| compound | symmetry | case | functional | remark | result | experiment |
|---|---|---|---|---|---|---|
| tetragonal copper cadmium germanium selenide | - | - | HSE06 | - | computed E_gap 0.95 eV | band gap 1.29 eV (α, stannite type) |
| L11 AgPd | R-3m | - | r2SCAN | - | N(E) within ~0.4 eV of E_F 0.707 states/eV per atom; max. Γ phonon freq. (computed cell) 179.1 1/cm | - |
| hafnium(IV) selenide (HfSe2) | P21/c | - | r2SCAN+D3(BJ)-ATM | without LO-TO splitting | top zone-centre optical mode 247 1/cm | - |
| Al4Cu5Hf | P4/mmm | - | SevenNet-0 (machine-learned potential) | doubtful: it relaxed to a cell whose proportions differ from the given one's by over 8% | min. optical phonon freq. at Γ (imag. as negative) 49.57 1/cm | - |
| Li3F2Cl | P-3m1 | - | HSE06+BSE | - | index of refraction at 589 nm (excitons included) 1.686 | - |
| KBa2InBr6 | R3 | - | rMS-RPBEl | - | computed E_gap 4.25 eV | - |
| Ti2Y2SiGe | Imma | - | HSE06 | - | polycrystalline longitudinal sound velocity 5.779 km/s; aggregate shear-wave velocity V_S 3.272 km/s; θ_D from the mean sound velocity 394.8 K | - |
| MgS | P42/mnm | at 2 GPa | WC | - | computed E_gap 3.39 eV | - |
| LiO2Cl | Cmcm | - | PBEsol | - | E_f -0.76 eV atom⁻¹ | - |
| InB3As2SbP | Pm | - | PET-MAD-S 1.6 (machine-learned potential) | - | polycrystalline shear modulus in the Voigt-Reuss-Hill approximation 38.92 GPa; Young's modulus E in the Hill approximation 99.41 GPa; ν_H 0.277; polycrystalline longitudinal sound velocity 5.065 km/s; aggregate shear-wave velocity V_S 2.812 km/s; θ_D from the mean sound velocity 349.6 K | - |
| Y2O2IBr | C2/m | - | r2SCAN+D3(BJ) | - | D_calc 5.166 g cm⁻³; mean nearest-neighbor separation 2.512 Å; unit cell dimension a 20.80 Å; length of lattice vector b 3.869 Å; cell parameter along the c axis 6.661 Å; lattice parameter β (conventional cell) 91.83 ° | - |
| NbLu3N4 | Cmmm | - | r2SCAN | - | N(E) within ~0.2 eV of E_F 0.241 states/eV per atom | - |